Calculated properties

PBE0-D3(BJ) on r²SCAN+rVV10 geometries predicts that one Ne atom in B/P co-doped amorphous silica (3 B and 2 P per 14 Si, Si28B6P4O75 supercell) (at one cell's bottleneck, in a ring of 4 Si, 1 B, 2 P and 7 O atoms, centred 2.02 Å from the nearest atom of the undisturbed glass, closest contact Ne to O 2.41 Å) (remark: not checked against measurements; the glass is a bond-switching model; the top is approximate, as no saddle converged) has a barrier to permeation (highest point of the easiest path through the glass, relative to the free gas) of 0.67 eV and a barrier to diffusion (highest point of the easiest path through the glass, relative to the lowest site) of 0.75 eV.

r²SCAN on r²SCAN+rVV10 geometries predicts that one Xe atom in amorphous phase of Si4O5N2 (at one cell's bottleneck, in a ring of 8 Si, 3 N and 5 O atoms, centred 1.74 Å from the nearest atom of the undisturbed glass, closest contact Xe to O 2.68 Å) (remark: not checked against measurements; a learned potential made the glass) has a barrier to permeation (highest point of the easiest path through the glass, relative to the free gas) of 3.18 eV and a barrier to diffusion (highest point of the easiest path through the glass, relative to the lowest site) of 2.36 eV.

r²SCAN+rVV10 gives one HF molecule in low-density a-SiO2 (at one cell's bottleneck, in a ring of 11 Si and 11 O atoms, centred 2.4 Å from the nearest atom of the undisturbed glass, closest contact H to O 1.67 Å) (remark: not checked against measurements; the glass is a bond-switching model; one of the path's saddles is unconfirmed, so the barrier may be too low) a barrier to permeation (highest point of the easiest path through the glass, relative to the free gas) of -0.16 eV, a barrier to diffusion (highest point of the easiest path through the glass, relative to the lowest site) of 0.32 eV and a zero-point correction to the barrier to permeation of 0.08 eV.

rev-vdW-DF2 on r²SCAN+rVV10 geometries gives one CH4 molecule in porous organosilicate glass (SiCOH) with two methyl groups to three Si (modelled as Si27C18O45H54) (at one cell's bottleneck, centred 3.16 Å from the nearest atom of the undisturbed glass, closest contact H to H 2.90 Å) (remark: not checked against measurements; the glass is a bond-switching model) a barrier to permeation (highest point of the easiest path through the glass, relative to the free gas) of -0.14 eV and a barrier to diffusion (highest point of the easiest path through the glass, relative to the lowest site) of 0.05 eV.